Calculated properties

| Compound | Symmetry | Method | Ce spin moment [Bohr magnetons] |
|---|---|---|---|
| CeNi2Al3 | #191 | BLYP | 0.42 |